BaSrAl2Ga2O8 (P-3)
functional: rMS-RPBEl
remark: doubtful
directionally averaged hole effective mass (harmonic mean): 2.522 m0

orthorhombic yttrium aluminum silicide Y$_{2}$AlSi$_{2}$ (Immm), +1% (001) biaxial strain, out-of-plane dimension fixed
functional: r²SCAN
mean nearest-neighbour distance: 2.705 angstrom
shortest Si nearest-neighbour distance: 2.419 angstrom
maximum distance from Si to its first-shell neighbors: 2.654 angstrom